First-principles data

HSE06 run on CaIrB(110) (C2/m, monoclinic), film 10.9 angstroms in thickness finished: WF = 3.6 eV
HSE06 run on Zr8CN2 (C2/m), (001) surface, 4.9 Å film finished: WF = 3.9 eV